Calculated properties

According to r2SCAN+rVV10, a vacuum-separated Hf0.5Zr0.5O2 (112) slab containing 8 cation planes and constructed from the tetragonal structure (space group P42/nmc) (3.6 × 3.6 × 5.2 Å cell setting, Hf/Zr ordered in alternate layers, substitutional NH on 1 O site(s) per 37 Å² of each surface) (remark: not checked against measurements; it may have no barrier to the lower form; sensitive to the arrangement of H; only metastable) has a mean bond length in cation layer 7 (counted from the face with the higher vacuum level) of 2.131 Å and a mean bond length in cation layer 8 (counted from the face with the higher vacuum level) of 2.119 Å.